Compound & System & Theory & Remark & Result \\
\hline
vacuum-separated ZrO2 (112) slab containing 8 cation planes and constructed from the tetragonal structure (space group P42/nmc) & orientation given for a 3.6 × 3.6 × 5.2 Å bulk cell, each surface carrying 1 adsorbed NH3 per 37 Å² & PBEsol on r²SCAN+rVV10 geometries & not checked against measurements; it may have no barrier to the lower form; only metastable & surface energy σ (mean of both faces, relative to the crystal and free NH3 at 0 K) 0.96 J/m2; energy with respect to the bulk monoclinic (P21/c) phase and isolated NH3 at 0 K 356.6 meV per cation; [E(slab + n NH3) − E(bare slab) − n E(NH3)]/n -1.446 eV \\
m-HfO2 (-111) slab in vacuum (P21/c, 5 cation layers) & adsorbate density 5 H2O/44 Å² on each face & PBEsol on r²SCAN+rVV10 geometries & the same calculation in r2SCAN+rVV10 missed its lab check & surface energy σ (mean of both faces, relative to the crystal and free H2O at 0 K) -0.83 J/m2; [E(slab + n H2O) − E(bare slab) − n E(H2O)]/n -1.090 eV \\
unsupported 8-cation-layer Hf0.5Zr0.5O2 (011) slab cleaved from the antipolar Pbca phase & clean slab, Hf and Zr on alternating planes, indexed to a 10.0 × 5.2 × 5.1 Å bulk cell & one-shot HSE06 on r²SCAN+rVV10 orbitals and geometries & not checked against measurements & surface energy σ (mean of both faces) 1.69 J/m2; energy difference E − E_m (m: bulk monoclinic P21/c phase) 536.7 meV per cation; E_rel of the parent crystal (reference: bulk monoclinic P21/c) 54.8 meV per cation \\